Crystal, Symmetry, Case, Functional, Remark, Result, experimental value
AuNi₂Zn, "I4/mmm, no. 139", biaxially strained by -2.25% in the (001) plane, AM05, -, avg. Fermi velocity vF 3.038 10⁵ m/s, -
Br₆RbTa, "R3̄m, no. 166", -, LDA, doubtful: the result may owe much to the strain of another method's geometry, direction-averaged hole mass mh (harmonic mean) 1.805 m_e, -
NiN4H6O4, C2/m, at 4 GPa, GAM, -, average electron effective mass 1.57 m_e, -
geikielite (MgO₃Ti), "R3̄, no. 148", -, HSE06+BSE, -, ground-state direct-exciton binding energy 0.931 eV; first bright exciton energy EX 4.454 eV; BSE refractive index at 589 nm 2.221, "refractive index = 2.19 (geikielite (hexagonal), mean index)"
Ca₃Y, "P4/mmm, no. 123", -, GGA-PBEsol, -, volume per atom 37 Å³/atom, -
Ba₂LaO₆Ta, "R3̄, no. 148", -, HSE, "doubtful: the cells may differ in a second way, such as a distortion that only some of them made, so their differences needn't come from the stated change", computed band-gap energy 5.2 eV, -
C₁₂H₁₀Br₂CdN₂O₄, "P1̄, no. 2", -, r²SCAN+D3(BJ), -, formation energy per atom -0.4 eV/atom, -
Al₃CuTi₂W₁₀, "Fmm2, no. 42", -, HISS, -, computed band-gap energy 0.0 eV, -